Relaxed structures from a DFT study of the reaction NH3(g) → NH2* + H* (dissociative adsorption; NH2 goes to the Ge atom and H to the Sn atom) at neighbouring atoms of two dimers in one row (bare Ge and bare Sn) on clean Ge(001)-2×1

They can include metastable forms and reference structures, such as a clean host or a free molecule. Learned potentials proposed many of the starting structures, and made any amorphous part.

A slab (Ge111H35NSn), relaxed in r2SCAN+rVV10 with the first 64 atoms held:
148
Lattice="16.001 0 0 0 16.001 0 0 0 25" pbc="T T F"
H 2 0.829 6
H 6 0.829 6
H 10.001 0.829 6
H 14.001 0.829 6
H 2 3.171 6
H 6 3.171 6
H 10.001 3.171 6
H 14.001 3.171 6
H 2 4.829 6
H 6 4.829 6
H 10.001 4.829 6
H 14.001 4.829 6
H 2 7.171 6
H 6 7.171 6
H 10.001 7.171 6
H 14.001 7.171 6
H 2 8.83 6
H 6 8.83 6
H 10.001 8.83 6
H 14.001 8.83 6
H 2 11.172 6
H 6 11.172 6
H 10.001 11.172 6
H 14.001 11.172 6
H 2 12.83 6
H 6 12.83 6
H 10.001 12.83 6
H 14.001 12.83 6
H 2 15.172 6
H 6 15.172 6
H 10.001 15.172 6
H 14.001 15.172 6
Ge 2 2 7
Ge 6 2 7
Ge 10.001 2 7
Ge 14.001 2 7
Ge 2 6 7
Ge 6 6 7
Ge 10.001 6 7
Ge 14.001 6 7
Ge 2 10.001 7
Ge 6 10.001 7
Ge 10.001 10.001 7
Ge 14.001 10.001 7
Ge 2 14.001 7
Ge 6 14.001 7
Ge 10.001 14.001 7
Ge 14.001 14.001 7
Ge 0 2 8.414
Ge 4 2 8.414
Ge 8.001 2 8.414
Ge 12.001 2 8.414
Ge 0 6 8.414
Ge 4 6 8.414
Ge 8.001 6 8.414
Ge 12.001 6 8.414
Ge 0 10.001 8.414
Ge 4 10.001 8.414
Ge 8.001 10.001 8.414
Ge 12.001 10.001 8.414
Ge 0 14.001 8.414
Ge 4 14.001 8.414
Ge 8.001 14.001 8.414
Ge 12.001 14.001 8.414
Ge 4.061 0.003 9.821
Ge 7.993 -0.001 9.829
Ge 12.055 -0.001 9.829
Ge 15.987 0.002 9.823
Ge 4.011 4 9.822
Ge 7.941 4 9.822
Ge 12.019 3.995 9.82
Ge 15.935 4.001 9.825
Ge 4.06 7.999 9.819
Ge 7.993 8.002 9.826
Ge 12.055 8.002 9.827
Ge 15.985 8 9.822
Ge 4.018 12.001 9.825
Ge 7.945 12.001 9.826
Ge 12.018 12.002 9.821
Ge 15.937 12.001 9.824
Ge 2.031 0.001 11.143
Ge 1.966 4 11.144
Ge 9.978 3.991 11.136
Ge 2.029 8.001 11.139
Ge 1.969 12.002 11.142
Ge 9.982 11.992 11.145
Ge 10.031 8.01 11.164
Ge 10.03 15.983 11.171
Ge 6.028 0.008 11.322
Ge 14.029 0.005 11.325
Ge 5.968 4.002 11.322
Ge 13.968 4.005 11.334
Ge 6.025 7.999 11.316
Ge 14.028 7.998 11.324
Ge 5.976 12.004 11.331
Ge 13.971 11.997 11.331
Ge 1.996 2.001 12.535
Ge 9.994 1.998 12.544
Ge 1.995 6.002 12.529
Ge 9.994 5.983 12.512
Ge 1.995 9.999 12.529
Ge 1.999 14.001 12.531
Ge 9.985 10.023 12.552
Ge 9.997 13.969 12.557
Ge 5.996 2.008 12.787
Ge 13.994 2.003 12.791
Ge 6.004 5.999 12.778
Ge 13.985 6.007 12.798
Ge 6.001 9.993 12.775
Ge 13.99 9.99 12.787
Ge 5.995 14.016 12.782
Ge 14.002 14.007 12.781
Ge 3.911 1.875 14.127
Ge 11.908 1.883 14.137
Ge 0.081 2.129 14.129
Ge 8.07 2.17 14.144
Ge 0.084 5.872 14.127
Ge 8.111 5.874 14.071
Ge 3.916 6.126 14.114
Ge 11.889 6.147 14.129
Ge 3.916 9.881 14.111
Ge 11.909 9.86 14.135
Ge 0.084 10.127 14.123
Ge 8.082 10.087 14.103
Ge 0.085 13.874 14.122
Ge 8.068 13.937 14.13
Ge 3.913 14.136 14.125
Ge 11.928 14.129 14.132
Ge 0.983 0 14.915
Ge 8.989 0.053 14.899
Ge 3.011 4.003 14.912
Ge 11.002 4.014 14.913
Ge 0.985 8 14.926
Ge 3.013 12.006 14.908
Ge 11.109 11.999 14.97
Ge 8.867 7.978 15.073
Ge 3.374 0.004 15.739
Ge 11.373 0.005 15.735
Ge 0.623 4.002 15.738
Ge 8.614 4.043 15.721
Ge 3.389 8.005 15.718
Ge 0.621 12.001 15.732
Ge 11.346 8.001 15.763
Sn 8.562 12.004 15.968
H 6.864 7.953 16.797
N 7.871 7.934 16.941
H 8.106 7.081 17.442
H 8.128 8.735 17.512

A slab (Ge111H37NSn), relaxed in r2SCAN+rVV10 with the first 64 atoms held:
150
Lattice="16.001 0 0 0 16.001 0 0 0 25" pbc="T T F"
H 2 0.829 6
H 6 0.829 6
H 10.001 0.829 6
H 14.001 0.829 6
H 2 3.171 6
H 6 3.171 6
H 10.001 3.171 6
H 14.001 3.171 6
H 2 4.829 6
H 6 4.829 6
H 10.001 4.829 6
H 14.001 4.829 6
H 2 7.171 6
H 6 7.171 6
H 10.001 7.171 6
H 14.001 7.171 6
H 2 8.83 6
H 6 8.83 6
H 10.001 8.83 6
H 14.001 8.83 6
H 2 11.172 6
H 6 11.172 6
H 10.001 11.172 6
H 14.001 11.172 6
H 2 12.83 6
H 6 12.83 6
H 10.001 12.83 6
H 14.001 12.83 6
H 2 15.172 6
H 6 15.172 6
H 10.001 15.172 6
H 14.001 15.172 6
Ge 2 2 7
Ge 6 2 7
Ge 10.001 2 7
Ge 14.001 2 7
Ge 2 6 7
Ge 6 6 7
Ge 10.001 6 7
Ge 14.001 6 7
Ge 2 10.001 7
Ge 6 10.001 7
Ge 10.001 10.001 7
Ge 14.001 10.001 7
Ge 2 14.001 7
Ge 6 14.001 7
Ge 10.001 14.001 7
Ge 14.001 14.001 7
Ge 0 2 8.414
Ge 4 2 8.414
Ge 8.001 2 8.414
Ge 12.001 2 8.414
Ge 0 6 8.414
Ge 4 6 8.414
Ge 8.001 6 8.414
Ge 12.001 6 8.414
Ge 0 10.001 8.414
Ge 4 10.001 8.414
Ge 8.001 10.001 8.414
Ge 12.001 10.001 8.414
Ge 0 14.001 8.414
Ge 4 14.001 8.414
Ge 8.001 14.001 8.414
Ge 12.001 14.001 8.414
Ge 4.056 0.004 9.818
Ge 7.993 0.003 9.825
Ge 12.055 0.001 9.828
Ge 15.982 0.001 9.826
Ge 4.017 4 9.825
Ge 7.941 3.999 9.824
Ge 12.014 3.996 9.821
Ge 15.942 3.999 9.82
Ge 4.059 7.998 9.82
Ge 7.986 8 9.822
Ge 12.045 8.001 9.826
Ge 15.985 8 9.825
Ge 4.019 12.001 9.827
Ge 7.956 12.001 9.825
Ge 12.019 12.001 9.823
Ge 15.94 12.002 9.823
Ge 2.029 0 11.143
Ge 1.97 3.999 11.142
Ge 9.975 4.001 11.145
Ge 2.03 8 11.144
Ge 1.97 12.002 11.144
Ge 10.017 8.012 11.157
Ge 9.985 11.993 11.153
Ge 10.028 15.987 11.163
Ge 6.024 0.015 11.312
Ge 5.973 4.007 11.33
Ge 13.974 3.993 11.32
Ge 6.024 7.987 11.319
Ge 14.02 8.003 11.319
Ge 5.987 12 11.324
Ge 13.976 12.007 11.33
Ge 14.025 15.997 11.332
Ge 1.998 2 12.533
Ge 9.997 2.001 12.548
Ge 2.002 5.999 12.532
Ge 9.964 5.996 12.514
Ge 2 10.001 12.533
Ge 9.998 10.008 12.538
Ge 2 14.002 12.534
Ge 10.038 13.987 12.536
Ge 5.995 2.006 12.788
Ge 14.003 2.001 12.791
Ge 6.021 5.996 12.801
Ge 14.017 5.996 12.77
Ge 5.99 9.99 12.769
Ge 14.006 9.996 12.78
Ge 5.981 14.019 12.762
Ge 13.988 14.006 12.802
Ge 3.911 1.876 14.127
Ge 11.921 1.859 14.143
Ge 0.088 2.128 14.13
Ge 8.069 2.18 14.148
Ge 0.091 5.868 14.13
Ge 8.12 5.895 14.12
Ge 11.908 6.018 14.062
Ge 3.922 6.13 14.119
Ge 3.916 9.873 14.123
Ge 8.085 9.95 14.068
Ge 11.9 10.003 14.079
Ge 0.087 10.131 14.127
Ge 0.083 13.871 14.124
Ge 3.914 14.139 14.128
Ge 8.079 14.05 14.06
Ge 11.895 14.094 14.129
Ge 9.039 0.101 14.92
Ge 3.015 4.007 14.913
Ge 10.959 3.952 14.946
Ge 0.988 8.001 14.913
Ge 3.022 12.004 14.912
Ge 0.986 15.997 14.916
Ge 8.724 7.956 15.317
Ge 11.222 8 15.328
Ge 11.431 12.028 15.373
Sn 8.77 12.001 15.551
Ge 3.379 0.007 15.743
Ge 0.625 3.998 15.744
Ge 8.575 4.038 15.748
Ge 3.38 7.999 15.732
Ge 0.629 12.003 15.738
Ge 11.417 15.981 15.74
H 11.76 7.966 16.769
H 12.081 11.993 16.767
N 8.206 8.195 17.087
H 8.1 12.069 17.131
H 7.199 8.272 17.181
H 8.508 7.431 17.683

A slab (Ge111H35NSn), relaxed in r2SCAN+rVV10 with the first 64 atoms held:
148
Lattice="16.001 0 0 0 16.001 0 0 0 25" pbc="T T F"
H 2 0.829 6
H 6 0.829 6
H 10.001 0.829 6
H 14.001 0.829 6
H 2 3.171 6
H 6 3.171 6
H 10.001 3.171 6
H 14.001 3.171 6
H 2 4.829 6
H 6 4.829 6
H 10.001 4.829 6
H 14.001 4.829 6
H 2 7.171 6
H 6 7.171 6
H 10.001 7.171 6
H 14.001 7.171 6
H 2 8.83 6
H 6 8.83 6
H 10.001 8.83 6
H 14.001 8.83 6
H 2 11.172 6
H 6 11.172 6
H 10.001 11.172 6
H 14.001 11.172 6
H 2 12.83 6
H 6 12.83 6
H 10.001 12.83 6
H 14.001 12.83 6
H 2 15.172 6
H 6 15.172 6
H 10.001 15.172 6
H 14.001 15.172 6
Ge 2 2 7
Ge 6 2 7
Ge 10.001 2 7
Ge 14.001 2 7
Ge 2 6 7
Ge 6 6 7
Ge 10.001 6 7
Ge 14.001 6 7
Ge 2 10.001 7
Ge 6 10.001 7
Ge 10.001 10.001 7
Ge 14.001 10.001 7
Ge 2 14.001 7
Ge 6 14.001 7
Ge 10.001 14.001 7
Ge 14.001 14.001 7
Ge 0 2 8.414
Ge 4 2 8.414
Ge 8.001 2 8.414
Ge 12.001 2 8.414
Ge 0 6 8.414
Ge 4 6 8.414
Ge 8.001 6 8.414
Ge 12.001 6 8.414
Ge 0 10.001 8.414
Ge 4 10.001 8.414
Ge 8.001 10.001 8.414
Ge 12.001 10.001 8.414
Ge 0 14.001 8.414
Ge 4 14.001 8.414
Ge 8.001 14.001 8.414
Ge 12.001 14.001 8.414
Ge 4.052 0.005 9.813
Ge 12.058 -0.001 9.824
Ge 15.987 0.003 9.819
Ge 4.014 4.002 9.827
Ge 7.94 4 9.828
Ge 12.01 3.995 9.825
Ge 15.934 4.001 9.823
Ge 4.062 7.996 9.818
Ge 7.996 8.005 9.835
Ge 12.055 8.003 9.829
Ge 15.991 7.998 9.821
Ge 4.018 12 9.826
Ge 7.947 12 9.825
Ge 12.02 12 9.822
Ge 15.94 12 9.821
Ge 7.987 15.999 9.824
Ge 2.027 0.004 11.142
Ge 1.964 4.002 11.142
Ge 2.034 7.998 11.141
Ge 1.97 12 11.143
Ge 9.983 11.976 11.148
Ge 9.971 4.001 11.153
Ge 10.039 7.996 11.181
Ge 10.03 15.991 11.155
Ge 6.014 0.023 11.306
Ge 14.032 0.013 11.318
Ge 5.97 4.016 11.333
Ge 13.966 4.004 11.328
Ge 6.022 7.982 11.319
Ge 14.034 7.987 11.316
Ge 5.981 11.997 11.33
Ge 13.974 11.997 11.327
Ge 1.994 2.002 12.532
Ge 9.997 1.987 12.546
Ge 1.997 6.001 12.535
Ge 1.996 9.999 12.53
Ge 1.995 14.003 12.527
Ge 9.996 13.97 12.527
Ge 9.964 5.984 12.552
Ge 9.967 10.017 12.574
Ge 5.954 14.028 12.748
Ge 5.987 2.013 12.785
Ge 13.993 2.006 12.789
Ge 6.028 6.003 12.815
Ge 13.98 5.999 12.794
Ge 5.977 9.98 12.77
Ge 14.007 9.982 12.77
Ge 14.017 14.015 12.764
Ge 3.904 1.881 14.126
Ge 11.908 1.9 14.135
Ge 0.078 2.134 14.126
Ge 8.059 2.213 14.139
Ge 0.075 5.869 14.123
Ge 8.12 5.938 14.149
Ge 3.919 6.135 14.122
Ge 11.892 6.148 14.13
Ge 11.939 9.804 14.123
Ge 3.907 9.867 14.125
Ge 8.049 9.873 14.1
Ge 0.083 10.122 14.118
Ge 0.086 13.877 14.119
Ge 3.899 14.141 14.128
Ge 8.038 14.088 14.053
Ge 11.937 14.163 14.094
Ge 0.979 0.006 14.912
Ge 9.008 0.135 14.917
Ge 3.008 4.013 14.913
Ge 10.983 4.028 14.914
Ge 0.98 7.994 14.915
Ge 3.014 12.001 14.905
Ge 11.305 11.985 14.952
Ge 8.848 7.948 15.393
Sn 8.679 11.996 15.493
Ge 3.37 0.011 15.743
Ge 11.397 0.014 15.739
Ge 0.617 4.004 15.739
Ge 8.606 4.053 15.735
Ge 3.372 7.998 15.739
Ge 0.618 11.999 15.728
Ge 11.395 7.984 15.78
H 7.118 8.009 17.132
N 8.117 8.178 17.091
H 8.304 12.112 17.162
H 8.561 7.591 17.786
